Calculated properties

Formula & System & Theory & Remark & Adsorption energy (negative if bound) [eV] \\
\hline
RuCp2 adsorbed on bare Si(111), with adatoms and rest atoms (2×2) & non-dissociative adsorption, θ = 0.65 nm⁻² & r2SCAN+rVV10 & this method missed its lab check; partly dissociated, with a bond stretched by over 18% & -2.15 \\